{"compound": "ZrO2(001) (monoclinic, hydroxylated, bridging OH at 7.5 nm⁻²)", "system": "surface Zr atom (bonded to 6 O, and to O of the adsorbate; 1.1 Å below the adsorbate-free surface's top heavy atom) beside the adsorbed product of the step O-HfCl3* + H2O → O-HfCl2(OH)* + HCl (earlier: HfCl4 binds at O-H and loses Cl as HCl), θ = 0.93 nm⁻²", "method": "HSE06 ΔSCF on r2SCAN+rVV10 geometries", "remark": "its lab check passed, but had no case like this; the product may have lower forms; less sure for a transition metal in a compound", "Zr 3d5/2 BE shift from the substrate signal [eV]": 0.27}